Simulation summary

We ran DFT-r2SCAN on O_i near the amorphous SiO2/amorphous InGaZnO4 interface, model 2 (1.9 Å deep in the amorphous SiO2 measured from interface #2, number of bonds: 1 to O for charge +1 e, 1 to In and 1 to Si for charge -2 e) (remark: one site in one model; the same calculation in HSE06 missed its lab check) and found that its transition level above valence band of amorphous InGaZnO4 (+1/0) is 0.42 eV. When Hf-site Ga near the a-HfO2/a-InGaZnO4 interface (within a-HfO2, 0.6 Å beyond interface 2, first shell of 8 O) is calculated with DFT-HSE06 (remark: one site in one model; a metastable level; this method missed its lab check), the transition level above valence band of amorphous InGaZnO4 (0/-1) is 1.45 eV, the transition level below conduction band of amorphous InGaZnO4 (0/-1) is 1.17 eV, the transition level above valence band of amorphous HfO2 (0/-1) is 0.94 eV and the transition level below conduction band of amorphous HfO2 (0/-1) is 4.62 eV. When O-site N near the a-Al2O3/a-InGaZnO4 interface (1.8 Å from interface 2 in a-InGaZnO4, coordinated by 2 In and 2 Zn) is calculated with TASK (remark: one site in one model; includes a wider rearrangement of the stack; not converged with the cell's size; an unsure charge correction; the same calculation in HSE06 missed its lab check), the transition level above valence band of amorphous InGaZnO4 (+5/+4) is 1.23 eV and the transition level above valence band of amorphous InGaZnO4 (+4/-1) is 1.11 eV.